DFT results

the reaction CH3C(O)2CHC(O)O* → CH3C(O)2CC(O)O* + H* on Rh(100)
functional: RPBE//rev-vdW-DF2
remark: not checked against measurements
reaction energy relative to isolated adsorbed species, without coadsorbate interactions: 0.09 eV

amorphous TiO2, reaction Ti-O + H2S → Ti-SH + H-O of one molecule with one Ti-O bond, at one 1.88 Å bond picked for a low transition state, with the attacked Ti bonded to 6 O, and the leaving O to 3 Ti at angles of 94° and 131° to the bond
functional: r²SCAN+rVV10
remark: this method missed its lab check on reaction energies; a learned potential made the glass; other bonds change too; the search is unsure in glasses with a metal; the attacked bond doesn't fully break; includes a lasting rearrangement of the glass
ΔE$_{r}$ with respect to the isolated gas molecule and the empty glass host (exothermic if < 0): 0.26 eV

the reaction Sc(MeCp)2* + H* → Sc(MeCp)* + MeCpH* on Sc/Si-terminated ScSi(010) (axes c < a < b), MeCpH: 1-methylcyclopentadiene
functional: rev-vdW-DF2
remark: this method puts whole depositions too far uphill
reaction energy relative to isolated adsorbed species, without coadsorbate interactions: 1.85 eV

dissociation of adsorbed Zr(CH$_{3}$C(CH$_{2}$)CH$_{3}$)I3 into adsorbed ZrI$_{3}$ and adsorbed CH$_{3}$C(CH$_{2}$)CH$_{3}$ on Al-terminated D023-ZrAl$_{3}$(110)
functional: r²SCAN+rVV10//rev-vdW-DF2
remark: this method puts whole depositions too far uphill
reaction energy relative to isolated adsorbed species, without coadsorbate interactions: 0.37 eV

CH$_{3}$C(C)CH* dissociation into CH$_{3}$CCH* and C* on the Al/Co-terminated CoAl(110) surface
functional: rev-vdW-DF2
remark: not checked against measurements
reaction energy relative to isolated adsorbed species, without coadsorbate interactions: -0.69 eV

Si0.5Ge0.5(100)-(2×1), with one Cl on each dimer atom, etch step (*Si)2GeCl2 → the surface without it + GeCl2(g) (GeCl2 leaving; once the site has reacted with 1 HCl), at the Ge that starts bonded to Cl at 2.17, Cl at 2.19, Si at 2.41 and Si at 2.43 Å, whose 2.43 Å bond breaks, whose 2.41 Å bond breaks, 1.22 nm² cell
functional: rev-vdW-DF2//r²SCAN+rVV10
remark: r2SCAN+rVV10 missed its lab check on desorption; includes the strain of a crowded layer; one random arrangement of the alloy
energy change on reaction to the separated products: 1.56 eV
desorption energy E$_{des}$ of the volatile product: 0.53 eV

reaction Ta((CH3)3CN)(N(CH3)2)3(NH2)* → Ta((CH3)3CN)(N(CH3)2)2(NH2)* + N(CH3)2* on N-terminated ε-TaN(10-11)
functional: rev-vdW-DF2
remark: this method puts whole depositions too far uphill
reaction energy relative to isolated adsorbed species, without coadsorbate interactions: -1.98 eV

surface reaction Si$_{3}$H$_{8}$(ad) → SiH$_{3}$SiHSiH$_{3}$(ad) + H(ad) on the Si termination of tetragonal WSi$_{2}$(112) in the presence of preadsorbed Si (9.6 atoms per nm²), cell cross-section 1.24 nm^2
functional: r²SCAN+rVV10//rev-vdW-DF2
remark: not checked against measurements; the surface itself rearranges
reaction energy relative to isolated adsorbed species, without coadsorbate interactions: -1.30 eV

CH$_{3}$OH* → CH$_{2}$OH* + H* on EtCp-precovered Ir(211) (1.6 EtCp/nm²), cell cross-section 1.82 nm^2
functional: RPBE//rev-vdW-DF2
remark: not checked against measurements
reaction energy relative to isolated adsorbed species, without coadsorbate interactions: -0.60 eV

clean W(110), reaction SiH2Cl* → SiH2* + Cl* (further dissociation; following SiH2Cl2 → SiH2Cl* + Cl*; the grafted Si is bonded to three W of the surface), periodic surface cell, 1.13 nm²
functional: RPBE//r²SCAN+rVV10
remark: not checked against measurements
reaction energy, E(products) − E(reactants): -0.52 eV

BSG oxide with a 4:15 B-to-Si atomic ratio (simulation cell Si$_{30}$B$_{8}$O$_{72}$), reaction Si-O + HCl → Si-Cl + H-O of one molecule with one Si-O bond, one site selected for a low-lying product, d(Si–O) = 1.63 Å, ∠Si–O–B = 137°, attacked Si with 4 O neighbors, leaving O with 1 B and 1 Si
functional: PBE0-D3(BJ) on r²SCAN+rVV10 geometries
remark: the same calculation in r2SCAN+rVV10 missed its lab check on reaction energies; the glass is a bond-switching model
ΔE$_{r}$ with respect to the isolated gas molecule and the empty glass host (exothermic if < 0): -0.36 eV

SiH$_{2}$I$_{2}$(ads) → SiH$_{2}$I(ads) + I(ads) on Si-terminated PtSi(011), axes b < a < c, at an F precoverage of 5.1 nm⁻², cell cross-section 1.58 nm^2
functional: RPBE//rev-vdW-DF2
remark: not checked against measurements; it may split as it lands
reaction energy relative to isolated adsorbed species, without coadsorbate interactions: 0.88 eV

reaction MoO2(acac)2* + H* → MoO2(acac)* + Hacac* on Mo(321), Hacac: acetylacetone (enol), acac: acetylacetonate
functional: r²SCAN+rVV10//rev-vdW-DF2
remark: this method puts whole depositions too far uphill
reaction energy relative to isolated adsorbed species, without coadsorbate interactions: -0.79 eV

CH$_{3}$OH(ads) → CH$_{3}$O(ads) + H(ads) on acetylacetonate-covered Ru(10$\bar{1}$5) (1.8 ligands/nm²), 1.69 nm² cell, acac: acetylacetonate
functional: optB88-vdW//rev-vdW-DF2
remark: not checked against measurements
reaction energy relative to isolated adsorbed species, without coadsorbate interactions: -0.56 eV

reaction CCHCHCHC* → CHCHCHC* + C* on Ru/Si-terminated CsCl-type RuSi(110) precovered with 14.4 Si per nm², cell cross-section 0.97 nm^2
functional: RPBE//rev-vdW-DF2
remark: not checked against measurements; the surface itself rearranges
reaction energy relative to isolated adsorbed species, without coadsorbate interactions: 0.67 eV

reaction Ni(dmap)2* → Ni(dmap)* + dmap* on Al-terminated Ni2Al3(10-11), dmap: 1-dimethylamino-2-propoxide
functional: optB88-vdW//rev-vdW-DF2
remark: this method puts whole depositions too far uphill
reaction energy relative to isolated adsorbed species, without coadsorbate interactions: -0.90 eV

the reaction Cu(P(CH3)3)(Cp)* → Cu(cyclo[CCHCHCHCH])(P(CH3)3)* + H* on Cu(111)
functional: RPBE//rev-vdW-DF2
remark: this method puts whole depositions too far uphill; an adsorbate's ring lies on the surface, and has nearly left its metal
reaction energy relative to isolated adsorbed species, without coadsorbate interactions: 0.21 eV

clean Re(0001), reaction TiCl4 → TiCl3* + Cl* (dissociative adsorption), periodic surface cell, 1.05 nm²
functional: rev-vdW-DF2//r²SCAN+rVV10
remark: not checked against measurements; other bonds change too
E$_{rxn}$ (product vs. separated reactants): -2.53 eV

reaction Co(tmeda)Cl2* + BH2* → Co(tmeda)Cl* + BH2Cl* on Co(0001), tmeda: tetramethylethylenediamine
functional: r²SCAN+rVV10//rev-vdW-DF2
remark: this method puts whole depositions too far uphill; a bond is so stretched that an adsorbate may be little more than its pieces; a pose with a barely broken bond is lower
reaction energy relative to isolated adsorbed species, without coadsorbate interactions: 0.41 eV

OH-covered a-SiO$_{2}$ with 4.1 OH sites per nm², reaction O-H* + O-Mg(EtCp)* → (O)2Mg* + EtCpH (later ligand exchange; following O-H* + Mg(EtCp)2 → O-Mg(EtCp)* + EtCpH; the grafted Mg is bonded to one O and one OH of the surface), slab area 1.45 nm² per cell
functional: HSE06-D3(BJ)//r²SCAN+rVV10
remark: not checked against measurements; one patch of a glass that a learned potential made
energy of the separated products relative to the initial state: 2.24 eV
reaction energy to the separated products, at the best site found: 1.80 eV
energy of reaction to the adsorbed products, without desorption: 0.15 eV
E$_{des}$ of the gas-phase product: 2.09 eV

reaction SiH* → H* + Si* on Si-terminated Mo3Si(110) precovered with 5.9 O per nm², cell cross-section 1.35 nm^2
functional: r²SCAN+rVV10//rev-vdW-DF2
remark: not checked against measurements
reaction energy relative to isolated adsorbed species, without coadsorbate interactions: 0.18 eV

the reaction Al(CH3)* → Al* + CH3* on Al/Rh-terminated RhAl(110) precovered with 5.9 P per nm², 1.01 nm² cell
functional: rev-vdW-DF2
remark: this method puts whole depositions too far uphill; the surface itself rearranges
reaction energy relative to isolated adsorbed species, without coadsorbate interactions: 0.11 eV

AlH(CH$_{3}$)(ads) → Al(CH$_{3}$)(ads) + H(ads) on Al/Cu-terminated η2-CuAl(001) in the b < c < a axis setting
functional: RPBE//rev-vdW-DF2
remark: this method puts whole depositions too far uphill
reaction energy relative to isolated adsorbed species, without coadsorbate interactions: 0.29 eV

glassy MgAl$_{2}$O$_{4}$, reaction Al-O + HF → Al-F + H-O of one molecule with one Al-O bond, for one 1.84 Å Al–O bond chosen for a low-energy transition state, attacked Al bonded to 5 O, leaving O bonded to 2 Al and 1 Mg at 94° and 141° to that bond
functional: r²SCAN+rVV10
remark: this method missed its lab check on reaction energies; a learned potential made the glass; other bonds change too; the search is unsure in glasses with a metal; the attacked bond doesn't fully break
ΔE$_{r}$ with respect to the isolated gas molecule and the empty glass host (exothermic if < 0): -1.42 eV

Ge(111), with one H on each top Ge atom, etch step (*Ge)GeCl3 + Cl2(g) → *GeCl + GeCl4(g) (Cl2 breaking the last Ge-Ge back bond; once the site has reacted with 2 HCl), 1.25 nm² cell
functional: r²SCAN+rVV10
remark: not checked against measurements; may include the relief of strain in an etched pit
overall reaction energy (isolated reactants to isolated products): -2.44 eV

surface step NH$_{3}$* + Cl* ⟶ NH$_{2}$* + HCl* on Mo$_{5}$Si$_{3}$(110) terminated by Si
functional: optB88-vdW//rev-vdW-DF2
remark: not checked against measurements
reaction energy relative to isolated adsorbed species, without coadsorbate interactions: 1.04 eV

CH$_{3}$C(CH$_{3}$)OH(a) → CH$_{3}$C(CH$_{3}$)O(a) + H(a) on the Pt(111) facet
functional: RPBE//rev-vdW-DF2
remark: not checked against measurements
reaction energy relative to isolated adsorbed species, without coadsorbate interactions: -0.08 eV

the reaction CoH(PF3)3* → CoH(PF3)2* + PF3* on Co/Si-terminated CoSi2(110)
functional: r²SCAN+rVV10//rev-vdW-DF2
remark: this method puts whole depositions too far uphill
reaction energy relative to isolated adsorbed species, without coadsorbate interactions: -0.50 eV

bare Si(100) in the buckled-dimer p(2×2) phase, reaction SiH(NMe2)3 → SiH(NMe2)2* + NMe2* (dissociative adsorption), slab area 1.18 nm² per cell
functional: HSE06-D3(BJ)//r²SCAN+rVV10
remark: not checked against measurements; other bonds change too
energy change on forming the product from the separated reactants: -2.98 eV

the reaction HCN* → CN* + H* on Al-terminated NiAl(100)
functional: r²SCAN+rVV10//rev-vdW-DF2
remark: not checked against measurements
reaction energy relative to isolated adsorbed species, without coadsorbate interactions: 0.14 eV

amorphous La2Si2O7, reaction La-O + HCl → La-Cl + H-O of one molecule with one La-O bond, mean over 3 typical bonds
functional: r²SCAN+rVV10
remark: this method missed its lab check on reaction energies; a learned potential made the glass; the search is unsure in glasses with a metal; at some sites the attacked bond doesn't fully break; at some sites it includes a lasting rearrangement of the glass
ΔE$_{r}$ with respect to the isolated gas molecule and the empty glass host (exothermic if < 0): -0.15 eV

reaction HfCpCl* → Hf(Cp)* + Cl* on Hf/N-terminated HfN(100)
functional: r²SCAN+rVV10//rev-vdW-DF2
remark: this method puts whole depositions too far uphill
reaction energy relative to isolated adsorbed species, without coadsorbate interactions: 0.64 eV